Simulation summary

According to N12, SrLa₂Ir₆Si₆ in Fmmm (remark: doubtful: it includes the strain energy of another functional's geometry) has a ΔEf of -1.06 eV per atom.

At the HSE06 level, a zinc substitutional on nickel (Zn(Ni)) in Ba₆NiCu in P3̄1c (1-in-4 replacement) shows a ΔE_sub of 0.02 eV.

According to PBEsol, the neutral oxygen interstitial (Oᵢ) in Ta₂W₃MoN₆ in Cm (36-site supercell) has an average DOS within approximately ±0.4 eV of the Fermi level of 0.411 states/eV per atom.

According to HSE06, a neutral sulfur-site vacancy (V(S)) (site 3 of 8) in WMo₂SnS₈ in P3m1 (36-atom cell, μi = μi(pure element)) (remark: doubtful: it includes the strain energy of another functional's geometry) has a formation energy of -1.04 eV.

At the PET-MAD-S 1.6 (machine-learned potential) level, an yttrium-on-radium substitution in SnHfSrRaO6 in F-43m (1/4 substitution) shows a ΔE_sub of 0.96 eV.

According to r²SCAN, Ta₂NbSi₂ in P4/mbm has a lattice constant a of 6.699 angstrom and a unit-cell parameter c of 3.507 angstrom.

According to v2-sregTM, a Tb₂Ni₂Sn(100) slab in P4/mbm (slab thickness = 3.6 Å) has a work function φ of 2.78 eV.

At the optB88-vdW level, a lutetium substitutional on molybdenum (Lu(Mo)) in α-molybdenum diboride (doped with 25% lutetium) shows an average DOS within approximately ±0.4 eV of the Fermi level of 0.412 states/eV per atom.

At the r2SCAN+rVV10 level, a nickel substitutional on mercury (Ni(Hg)) in beta-mercury(II) sulfide in F4̄3m (1-in-16 replacement) shows a highest spin moment of any atom of 1.289 μB.

At the vdW-DF-C09 level, a Li₂TlCl₃(010) slab in Immm (slab thickness = 10.2 Å) shows an E_vac − E_VBM of 6.47 eV.

At the GAM level, a Hf₂NiGe₂(010) slab in C2/m (slab thickness = 7.8 Å) shows a work function φ of 4.14 eV.

According to r²SCAN, Cu₂HgGeTe₄ in Fmm2 has a lattice constant a of 8.745 angstrom, a b of 8.755 angstrom, a unit-cell parameter c of 11.99 angstrom, a ρ_calc of 6.592 g/cc, a mean nearest-neighbour (NN) spacing of 2.613 angstrom and an average nearest-neighbor distance around Hg (CN = 4) of 2.847 angstrom. When Cu2HgGeTe4 (stannite, I-42m) is measured, the density is 6.783 g/cm³ (300 K, X-ray).